Computed values

- orthorhombic ordered Mg₀.₅Zn₀.₅S [Pmc2₁], -2.4% uniaxial deformation along [010]: TASK me* 0.30 m_0
- tetragonal K₂MoOCl₅ (potassium oxopentachloromolybdate(V)) [I4mm], -1% uniaxial deformation along [100]: DFT-r2SCAN (remark: doubtful) me* 1.92 m_0